Calculated properties

Q: What does RPBE give for the (001) surface of Zr3Ru4Bi (space group P4/mmm) (remark: on (001), next to Ru and Zr)?
A: The barrier to splitting adsorbed N2 in RPBE is 1.11 eV, the barrier to splitting gaseous N2 in RPBE is 0.52 eV, the energy of N2's fragments side by side in RPBE is -0.76 eV and the transition-state energy for splitting N2 in RPBE is 0.52 eV.

Task: estimate the RPBE result for CaEu2Ag2(010) surface (space group Cmmm) (remark: on the Ca side of (010), next to Ca and Eu).
Answer: barrier to splitting adsorbed N2 in RPBE 1.50 eV and energy of N2's fragments side by side in RPBE -2.38 eV

Task: estimate the RPBE result for Sc7ZrNiCuGe6(010) surface (space group P-1) (remark: on (010), next to Cu and Sc).
Answer: barrier to splitting adsorbed N2 in RPBE 0.81 eV and transition-state energy for splitting N2 in RPBE -0.13 eV

Q: What does RPBE give for Sc3Hf3Ru8Bi2(110) surface (space group Pm-3m) (remark: on the ScHfRu2 side of (110), next to Hf, Ru and Sc)?
A: The barrier to splitting adsorbed N2 in RPBE is 1.34 eV, the transition-state energy for splitting N2 in RPBE is 0.06 eV and the energy of N2's fragments side by side in RPBE is -1.35 eV.

Task: estimate the RPBE result for LaMg4Zn(10-10) surface (space group P-6m2) (remark: on the LaMg side of (10−10), next to La and Mg).
Answer: barrier to splitting adsorbed N2 in RPBE 0.61 eV and energy of N2's fragments side by side in RPBE -2.88 eV

Task: estimate the RPBE result for Ca3GaO(100) surface (space group Pm-3m) (remark: on the Ca2O side of (100), next to Ca and Ga).
Answer: barrier to splitting adsorbed N2 in RPBE 0.71 eV and energy of N2's fragments side by side in RPBE -1.40 eV